SnTl4S3 (space group I4/mcm) | r²SCAN+rVV10 | magnetic moment: 0.00 μB/atom
ScLiCs2Cl6 (space group Fm-3m) | PBE0 | magnetic moment: 0.00 μB/atom
maricite-type MnNaPO4 | r²SCAN+U | magnetic moment: 0.00 μB/atom
Sn2ZnLa (space group I4/mmm) | DFT (r2SCAN) | magnetic moment: 0.00 μB/atom
Ba2GeTe2Se2 (space group P2_1/m) | r²SCAN+rVV10 | magnetic moment: 0.00 μB/atom
BaSb2O6 (space group P-31m) | r²SCAN+rVV10 | magnetic moment: 0.00 μB/atom
Cs2PbCdTe4 (space group I-42m) | r²SCAN+rVV10 | magnetic moment: 0.00 μB/atom
Mn2CsF5 (space group Pmmm) | DFT (r2SCAN) | magnetic moment: 0.00 μB/atom
Ir5La3Si (space group C2/m) | DFT (PBE) | magnetic moment: 0.00 μB/atom
TaTiB4 (space group R-3m) | DFT (r2SCAN) | magnetic moment: 0.00 μB/atom
RhCoV6 (space group Pm-3) | DFT (r2SCAN) | magnetic moment: 0.00 μB/atom
Lu2Ag2Al (space group P4/mbm) | DFT (r2SCAN) | magnetic moment: 0.00 μB/atom
FeSmN2 (space group Cmcm) | DFT (r2SCAN) (remark: 4f moments left out) | magnetic moment: 0.00 μB/atom
Ar4K2Te (space group P-6m2) | DFT (r2SCAN) | magnetic moment: 0.00 μB/atom
FeCa2SeCl4 (space group P-1) | r²SCAN+U+rVV10 | magnetic moment: 0.00 μB/atom
MnCoMgO4 (space group Imma) | r²SCAN+U | magnetic moment: 0.00 μB/atom